Simulation summary

crystal & space group & system & functional & remark & result \\
\hline
RhPtO4 & Cmmm & (010) surface, 9.6 Å film & WC & - & DOS within ~0.2 eV of E_F 0.583 states/eV per atom \\
PtTe2 & P-3m1 & (10-10) surface, 7.0 Å film & GGA-PBE & - & DOS within ~0.2 eV of E_F 0.222 states/eV per atom \\
(100) SnNiAg2 surface & P4/nmm & slab thickness = 4.2 Å & LDA & - & DOS within ~0.2 eV of E_F 0.571 states/eV per atom \\
CrMoSi2 & P21 & - & r2SCAN+rVV10 & - & DOS within ~0.2 eV of E_F 0.817 states/eV per atom \\
(0001) hcp Ni surface & - & slab thickness = 4.0 Å & WC & - & DOS within ~0.2 eV of E_F 1.777 states/eV per atom; electron spin polarization in an energy window around E_F -79.69 %; largest atomic spin magnetic moment 0.697 Bohr magnetons \\
(100) monoclinic WP2 surface & - & slab thickness = 11.2 Å & GGA-PBE & - & DOS within ~0.2 eV of E_F 0.463 states/eV per atom \\
TiRu & Pm-3m & - & LDA & - & DOS within ~0.2 eV of E_F 0.260 states/eV per atom; mean Fermi speed 7.523 10⁵ m/s \\
HfZrTiSe6 & R3 & sheet, 2 layers & PBE+D3(BJ) & doubtful & DOS within ~0.2 eV of E_F 0.112 states/eV per atom \\
Ta2HfC3 & - & (001) film, ~10 Å slab cut parallel to {110} of the cubic parent structure, with Nb occupying the outermost Ta sites & GGA-PBEsol & - & DOS within ~0.2 eV of E_F 0.354 states/eV per atom \\
(0001) TaGeSi surface & P3212 & slab thickness = 8.9 Å & GGA-PBE & doubtful & DOS within ~0.2 eV of E_F 0.719 states/eV per atom \\
HgGa & P213 & - & GGA-PBEsol & - & DOS within ~0.2 eV of E_F 0.443 states/eV per atom \\
(11-20) CuCoSi4 surface & R-3m & slab thickness = 5.8 Å & GGA-PBEsol & doubtful & DOS within ~0.2 eV of E_F 0.514 states/eV per atom \\